Simulation summary

HSE06 gives an O atom (bonded to 3 Si at 1.77 to 1.82 Å; 4.4 Å from the defect's centre; at the Si/SiO2 interface at the channel's lower face) at an O vacancy (charge +2; 2.3 Å into the amorphous SiO2 from the SiO2/Hf0.5Zr0.5O2 interface nearest the channel's lower face) in a stack of (001) silicon with Hf₀.₅Zr₀.₅O₂ over an interlayer of SiO₂ (remark: one small model of the interface; includes a wider rearrangement of the stack; atoms move off their sites) a ground-state intrinsic atomic orbital (IAO) charge on the oxygen atom of -0.84 e.
HSE06 predicts that an O atom (bonded to 2 Si at 1.63 Å with an angle of 135°; 4.0 Å from the defect's centre; 4.5 Å into the amorphous SiO2 from the other interface) at interstitial H (charge +1; 6.7 Å into the amorphous SiO2 from the interface) in a stack of monoclinic HfO₂(001) slab supported on non-crystalline SiO₂ (remark: one small model of the interface) has a ground-state intrinsic atomic orbital (IAO) charge on the oxygen atom of -0.91 e.